Computed values

compound  space group  method  ρ_calc [g/cc]  energy above the convex hull of competing phases [meV/atom]  cohesive energy per atom [eV atom⁻¹]  electronic density of states at the Fermi level N(EF) [per eV per atom]
ScB4  P4/mbm  r²SCAN  3.12  24  6.29  0.11